Task: estimate the SCAN+rVV10 result for BiSnPd2Au in P3m1 (remark: doubtful: it includes the strain energy of another functional's geometry).
Answer: E_form -0.01 eV per atom

Q: What does MACE-MPA-0 (machine-learned potential) give for InSc2O in R-3m?
A: The min. optical phonon freq. at Γ (imag. as negative) is 94.73 cm⁻¹.